Calculated properties

Ca<sub>4</sub>AuBi<sub>3</sub> in P4/mmm, Ag at the Au position (Ag<sub>Au</sub>), substitution level 1/4 by hybrid DFT (HSE06) => substitution energy E<sub>sub</sub> 0.84 eV
In2Ga5P3Sb4 in P1, Si substituting for Ga (site 3 of 5), 1 in 15 by DFT (LDA) (remark: doubtful: it includes the strain energy of another functional's geometry) => substitution energy E<sub>sub</sub> 1.16 eV
V3SnO8 in P2, Bi substituting for V (site 2 of 3), 1 in 6 by r²SCAN+D3(BJ) (remark: doubtful: it includes the strain energy of another functional's geometry) => substitution energy E<sub>sub</sub> 4.27 eV
hexagonal lithium peroxide, K at the Li position (K<sub>Li</sub>) (site 2 of 2), substitution level 1/16 by GAM => substitution energy E<sub>sub</sub> 3.47 eV
In<sub>4</sub>BSb<sub>5</sub> in Cm, Ga at the In position (Ga<sub>In</sub>) (site 1 of 2), substitution level 1/12 by DFT-PBEsol => substitution energy E<sub>sub</sub> -0.10 eV
Pt2CuAl in P4/mmm, Sn substituting for Al, 1 in 8 by DFT-PBEsol => substitution energy E<sub>sub</sub> 1.55 eV
rhombohedral aluminium carbide, Br at the C position (Br<sub>C</sub>) (5-fold site), substitution level 1/27 by DFT-PBEsol => substitution energy E<sub>sub</sub> 4.66 eV
RuNi<sub>4</sub>Si<sub>10</sub> in C2/m, Co at the Ni position (Co<sub>Ni</sub>) (site 2 of 2), substitution level 1/12 by SevenNet-0 (machine-learned potential) (remark: doubtful: the cells may differ in a second way, such as a distortion that only some of them made, so their differences needn't come from the stated change) => substitution energy E<sub>sub</sub> -0.99 eV
CsMgI<sub>3</sub> (cesium magnesium iodide) in P6<sub>3</sub>/mmc, S at the I position (S<sub>I</sub>), substitution level 1/18 by DFT-PBEsol => substitution energy E<sub>sub</sub> 1.96 eV
RbKSr<sub>2</sub>I<sub>6</sub> in R3, Te at the I position (Te<sub>I</sub>) (site 1 of 2), substitution level 1/18 by DFT-PBEsol => substitution energy E<sub>sub</sub> 2.60 eV
Ta<sub>2</sub>CN in Cmc2<sub>1</sub>, O at the N position (O<sub>N</sub>), substitution level 1/8 by SevenNet-l3i5 (machine-learned potential) => substitution energy E<sub>sub</sub> -1.04 eV
Nb<sub>5</sub>Ge<sub>3</sub> in Fmmm, Be at the Ge position (Be<sub>Ge</sub>) (10-fold site), substitution level 1/12 by hybrid DFT (HSE06) (remark: doubtful: it includes the strain energy of another functional's geometry) => substitution energy E<sub>sub</sub> 1.38 eV